DFT results

Within r2SCAN meta-GGA, monoclinic Sc$_6$AsP$_3$S$_2$ in C2/m is found to have an unscreened intraband plasma energy of 4.32 eV, a minimum unscreened plasma energy over polarizations of 4.18 eV, a lowest plasmon excitation energy of 18.30 eV, a solar absorptance at zero transmittance of 60 %, a luminous transmittance of a 10 nm thick film of 47 % and a bandwidth of hyperbolic dispersion of 0.00 eV. orthorhombic palladium copper arsenide (Pd$_{14}$CuAs) in Amm2 was studied in r2SCAN meta-GGA, where its (ρλ)_max (worst transport axis) equals 15.4 ×10⁻¹⁶ Ω m². Within r2SCAN meta-GGA, tetragonal lanthanum yttrium rhodium germanide (LaYRh$_4$Ge$_4$) in P4/mmm is found to have a bulk modulus B of 132 GPa. orthorhombic intermetallic La$_6$AgAl$_5$ in Cmmm was studied in r2SCAN meta-GGA, where its d$_{NN}$(La–Al) equals 3.30 Å and its d$_{NN}$(La–Ag) equals 3.31 Å.